Calculated properties

| Formula | Symmetry | System | Functional | Remark | Result |
|---|---|---|---|---|---|
| HZO (HfZrO$_4$) | Pc | Fe incorporated on the Hf sublattice, net spin 4 μB at charge +2 and 5 μB at charge +1, in a metastable form at charge +2 | r2SCAN | the same atoms are lower as another defect; may be a broken-symmetry spin state; the spin is unsure; a lower electronic state was found; the carrier changes its orbital on the way; from an extrapolated curve; such barriers missed their lab check, and real ones can be far lower | ΔE$_b$ for electron capture, q = +2 (classical, from potential energy curves along the configuration coordinate) 2.13 eV; E$_b$ (Marcus), electron capture, q = +2 1.83 eV |
| Ca on W's site in free-standing monolayer 2H-WS2 | - | - | dielectric-dependent range-separated hybrid r2SCAN | such values missed their lab check | ε(0/-) − E$_v$ 1.39 eV; E$_c$ − ε(0/-) 1.54 eV; ε(0/-1) − E$_{vac}$ -5.04 eV; ε(-/2-) − E$_v$ 2.40 eV; E$_c$ − ε(-/2-) 0.53 eV; ε(-1/-2) − E$_{vac}$ -4.03 eV |
| amorphous indium gallium oxide with an atomic In:Ga ratio of 3:1 | - | 13 O atoms (those within 4 Å of the defect) at an O vacancy (charge 0; the missing O was bonded to 3 In and 1 Ga; nearest metals Ga at 1.6 Å, In at 2.0 Å, In at 2.3 Å, In at 2.7 Å and Ga at 3.4 Å) | r2SCAN | not checked against measurements; a learned potential made the glass; it may ionize in a larger cell | mean O 1s binding energy shift in the initial-state approximation, relative to the same atoms without the defect 0.06 eV |
| monoclinic zirconia | - | La incorporated on the Zr sublattice neighboring Y incorporated on the Zr sublattice, charge -1, spin 1/2, about C1 symmetry, nucleus: O with 1 Zr at 2.08 Å, 1 O at 2.14 Å, 1 Y at 2.17 Å and 1 La at 2.31 Å, with the most spin | PBEsol on HSE06 geometries | this charge is never the stable one | a$_{iso}$(¹⁷O) -34.5 MHz; ¹⁷O anisotropic HFCC A$_{aniso}$ (A∥ = A$_{iso}$ + 2A_aniso) -71.3 MHz; ¹⁷O quadrupolar coupling constant C$_Q$ -7.29 MHz; net spin within the atom's Voronoi cell 0.449 electrons |
| reaction HCOOH* → CHOH* + O* on Ru(0001) precovered with 1.3 hfac per nm² | - | 1.59 nm² cell, hfac: hexafluoroacetylacetonate | harmonic transition-state theory on optB88-vdW//rev-vdW-DF2 | the same calculation in rev-vdW-DF2 missed its lab check on clean surfaces' barriers | log10(k$_{rev}$/s⁻¹) at 300 °C, per site at unit coverages 0.4 |
| 3C-SiC(001)-2×1, otherwise H-covered | - | band of the bend of SiH bonded to two C and Si (the higher in wavenumber of 2 such; one mode per cell) beside the reacting site before the step C2H2(g) → C2H2* (at the two atoms of one dimer (bare Si and bare Si)), 1.5 nm² cell | r2SCAN+rVV10 | less sure, as it couples to atoms that were held | harm. freq. 735 cm⁻¹; harmonic wavenumber ν̃ of the deuterated analogue (D instead of H) 554 cm⁻¹ |
| uncovered (111) face of copper | - | C atom (bonded to H and 2 C; one of 5 alike) of intact adsorbed SiPh(OMe)3, coverage 0.67 per nm² | RPBE ΔSCF on r2SCAN+rVV10 geometries | not checked against measurements | core-level C 1s binding-energy shift (relative to C bonded to H and 2 C in gaseous SiPh(OMe)3, a mean over 5 such atoms, after adding the adsorbate-free surface's work function) -1.15 eV |
| amorphous SiC:H dielectric whose H atomic fraction is 42% (represented by Si$_{40}$C$_{44}$H$_{60}$) | - | reaction Si-Si + H2S → Si-SH + H-Si of one molecule with one Si-Si bond, at one 2.21 Å bond picked for a low transition state, with the attacked Si bonded to 1 H, 2 C and 1 Si, and the leaving Si to 3 C and 1 Si at angles of 88°, 100° and 115° to the bond | transition-state theory on r2SCAN+rVV10 | not checked against measurements; the glass is a bond-switching model; other bonds change too; the attacked bond doesn't fully break; no tunnelling or back reaction | log₁₀ A (pre-exponential factor A in s⁻¹, with zero-point correction, 900 °C) 13.5 |
| Zr(NEtMe)4 adsorbed on α-cristobalite SiO2(101) with 4.9 F per nm² | - | coverage 0.61 per nm², intact | r2SCAN+rVV10 | not checked against measurements | adsorption energy (negative if bound) -0.73 eV |
| amorphous In-Ga oxide (In:Ga = 2:1) | - | In atom (bonded to 6 O at 2.13 to 2.36 Å), defect-free, quenched sample 5 | LAK on r2SCAN geometries | such values missed their lab check, which had only other elements; a learned potential made the glass; the sign means little, as η is near 1 | ¹¹⁵In quadrupolar coupling constant C_Q -134 MHz |
| amorphous indium gallium zinc oxide with an atomic ratio of In:Ga:Zn = 1:1:4 | - | O atom (bonded to 1 In and 2 Zn; 3.01 Å from the defect) at an O vacancy (charge 0; the missing O was bonded to 1 In, 1 Ga and 2 Zn; nearest metals Ga at 1.6 Å, Zn at 1.7 Å, In at 2.1 Å, Zn at 2.6 Å and Ga at 3.3 Å) | HSE06 on r2SCAN geometries | such values missed their lab check; a learned potential made the glass | oxygen-17 quadrupolar coupling C_Q 5.85 MHz |
| thermally activated (plasma-free) ALD of HfN on HfN(100) exposing both Hf and N, half-cycles in the order HfI$_4$, N$_2$H$_4$ | - | doses: 10 Pa for 2 s then 100 Pa for 10 s, with 5 s purges | a mean-field microkinetic model on RPBE//rev-vdW-DF2 (worse than guessing on published processes) | this model missed its lab check; the model lacks some of a nitride's states, so a lack of growth may be false; saturation is unsure, as dense layers rebuild the surface; no growth of HfN; that may be false, as this functional puts deposition too far uphill | net Hf GPC at 100 °C 0.00 atoms/nm²; net N GPC at 100 °C 0.00 atoms/nm²; net Hf GPC at 200 °C 0.00 atoms/nm²; net N GPC at 200 °C 0.00 atoms/nm²; net Hf GPC at 300 °C 0.0089 atoms/nm²; net N GPC at 300 °C 0.012 atoms/nm² |
| amorphous indium gallium zinc oxide with an atomic ratio of In:Ga:Zn = 1:3:2 | - | O atom (bonded to 2 Ga and 2 Zn; to 2 Ga and 1 Zn without the defect; 3.16 Å from the defect) at an O vacancy holding one H (charge +1; as H on metal; the missing O was bonded to 2 In, 1 Ga and 1 Zn; nearest metals In at 2.0 Å, Zn at 2.1 Å, In at 2.4 Å, Ga at 3.0 Å and Ga at 3.3 Å) | r2SCAN | such values missed their lab check; a learned potential made the glass; the sign means little, as η is near 1 | oxygen-17 quadrupolar coupling C_Q -1.63 MHz; quadrupolar asymmetry parameter η$_Q$ 1 |
| sinoite (disilicon dinitride oxide) | - | N-on-O antisite, net spin 1 μB at charge 0 and 0 μB at charge -1 | HISS | such barriers missed their lab check, and real ones can be far lower | Marcus-theory energy barrier to hole capture, initial charge -1 0.49 eV |
| clean θ-phase TaN(0001) surface with tantalum termination | - | etch step CH3F(g) → CH3 (on 3 Ta) + F (on 3 Ta) (CH3F breaking its C-F bond), 0.89 nm² cell | r2SCAN+rVV10 | not checked against measurements; a structure isn't fully relaxed; the surface is metastable, as it has a lower form | activation energy from the adsorbed state 0.46 eV; activation energy of the reverse reaction 4.82 eV; overall activation energy, taken as the largest climb from any state to a later one 0.46 eV |
| vacuum-separated Hf$_{0.5}$Zr$_{0.5}$O$_2$ (001) slab containing 6 cation planes and constructed from the non-centrosymmetric orthorhombic structure (space group Pca2_1) | - | polar axis c, Hf and Zr in alternate planes, 1×2 cell, with 2 × (OH⁻ added on the positive face and H⁺ added on the negative face), doped with 1 Zn for Hf and 1 O vacancy per 53 Å² cell, dopants in the outermost cation layer at the polarization's negative face | one-shot HSE06 on r2SCAN+rVV10 orbitals and geometries | not checked against measurements; includes a lasting rearrangement of the host | incorporation energy of Zn from wurtzite ZnO, with monoclinic HfO$_2$ as by-product -0.181 eV per Zn |